First-principles data

Formula	Space group	System	Theory	Remark	Result
monoclinic AuIrRhRuMg4	P2/m	-	SCAN	-	DOS within ~0.4 eV of E_F 0.676 states/eV per atom
hexagonal Al5InBa5	P-6m2	Cd substitutional on Al (Cd(Al)) (4-fold site), 1-in-15 replacement	r2SCAN	doubtful: the cells may differ in a second way, such as a distortion that only some of them made, so their differences needn't come from the stated change	DOS within ~0.4 eV of E_F 0.606 states/eV per atom
orthorhombic SnSi2Ge3C2	Pmm2	-	GFN1-xTB (tight binding)	-	DOS within ~0.4 eV of E_F 0.333 states/eV per atom
tetragonal diplatinum silicide	-	In substitutional on Pt (In(Pt)), 1-in-16 replacement	r2SCAN	-	DOS within ~0.4 eV of E_F 0.312 states/eV per atom
MnRhCoGe	F-43m	Pt substituting for Rh, 1 in 8	PBEsol	-	DOS within ~0.4 eV of E_F 0.418 states/eV per atom; spin polarisation of the electronic states near the Fermi level 24.85 %; total spin moment m_s of the cell 41 Bohr magnetons; maximum local spin moment 3.382 Bohr magnetons
La2Rh3Zn	R-3m	-	optB88-vdW	-	DOS within ~0.4 eV of E_F 0.465 states/eV per atom
tetragonal W7Ti	P4/mmm	neutral O interstitial (O(i)), 32-atom supercell	PBEsol	-	DOS within ~0.4 eV of E_F 0.452 states/eV per atom
orthorhombic W3NbS2Se6	Imm2	neutral Se antisite on the W site (Se(W)) (next to 4 S and 2 Se), 24-atom supercell	rev-vdW-DF2	-	DOS within ~0.4 eV of E_F 0.243 states/eV per atom
rhombohedral PtNb7	R-3m	Pd substitutional on Pt (Pd(Pt)), 1-in-4 replacement	HISS	-	DOS within ~0.4 eV of E_F 0.586 states/eV per atom
rhombohedral IrFeV3Ta3	R3	-	BEEF-vdW	-	DOS within ~0.4 eV of E_F 0.828 states/eV per atom; excess enthalpy over a mechanical mixture of Pm-3 V6FeIr and Pm-3 Ta6FeIr 26.65 meV per atom
L12 Pt3Ag	Pm-3m	Ti substituting for Ag, 1 in 8	AM05	-	DOS within ~0.4 eV of E_F 0.880 states/eV per atom
Au4Cu3In	Fmmm	-	WC	-	DOS within ~0.4 eV of E_F 0.308 states/eV per atom
tetragonal Sn2Zr3Sc	P-4m2	neutral Zr vacancy (V(Zr)) (8-fold site), 24-atom supercell	LDA	-	DOS within ~0.4 eV of E_F 0.972 states/eV per atom
tetragonal CuPt3Sc2Si4	P-4m2	neutral interstitial Si (Si(i)), 40-atom supercell	r2SCAN+SOC	-	DOS within ~0.4 eV of E_F 0.340 states/eV per atom
orthorhombic HgAg2GeS2Te2	Fmm2	neutral Ge vacancy (V(Ge)), 32-atom supercell	HSE06	-	DOS within ~0.4 eV of E_F 0.299 states/eV per atom
monoclinic Ta3Ti3Ge4	C2	Si substitutional on Ge (Si(Ge)) (site 2 of 3), 1-in-12 replacement	vdW-DF3-opt1	-	DOS within ~0.4 eV of E_F 0.406 states/eV per atom